## HCOOH(ad) → CHOH(ad) + O(ad) on Cp/Ru(10-15) (Cp precoverage 1.8 × 10¹⁴ cm⁻²), cell cross-section 1.69 nm^2
optB88-vdW//rev-vdW-DF2 results
remark: the same calculation in rev-vdW-DF2 missed its lab check on clean surfaces' barriers; the clean surface was searched harder than the layer; the clean surface's cell may differ in width
E_TS(covered) − E_TS(clean), both relative to the gas phase: 0.11 eV

## reaction (CH3)2NNH2* → N(CH3)2* + NH2* on Mo(110) precovered with 1.1 PhMe per nm², cell cross-section 1.75 nm^2
optB88-vdW//rev-vdW-DF2 results
remark: the same calculation in rev-vdW-DF2 missed its lab check on clean surfaces' barriers; the clean surface's cell may differ in width
E_TS(covered) − E_TS(clean), both relative to the gas phase: 0.20 eV